First-principles data

## low-density amorphous InGaZnO4 (5.24 g/cm³), O atom (neighbours Ga at 1.86 Å (which has 4 O), Zn at 1.95 Å (4 O), In at 2.11 Å (5 O)), defect-free, quenched sample 1, 1 eV broadening, energy scale calibrated to ZnO's measured peak
r²SCAN with half a core hole results
remark: not checked against measurements; a learned potential made the glass
σ_peak (O K-edge absorption, 1st of 3 peaks): 1.01 Mb
O K-edge absorption cross section at the 2nd of 3 peaks: 0.88 Mb
O K-edge absorption cross section at the 3rd of 3 peaks: 0.47 Mb